DFT results

Within DFT-r2SCAN, BaIr [Cmcm] (spin polarisation off) is found to have a density of 8.84 g/cm³, a cohesive energy of 4.87 eV/atom and a states at Fermi level of 0.48 per eV per atom.